First-principles data

YAu3O6 [P-1] by r²SCAN => formation energy from the elements -1.08 eV per atom
AgSi3As5 [P2/c] by r2SCAN+rVV10 => V/N 21.7 Å³ per atom
niobium(IV) oxide [P-421m], non-spin-polarized by r²SCAN => crystallographic density Dx 5.89 g/cm3, E_coh 6.79 eV per atom [measured: NbO2 (tetragonal, I41/a): density 5.9 g/cm³ (theoretical density), cohesive energy 6.9272 eV per atom (0 K)]
Fe2GeO5(1 0 0) [Pmc21] by r²SCAN (remark: may be polar) => γ_surf 1.28 J/m2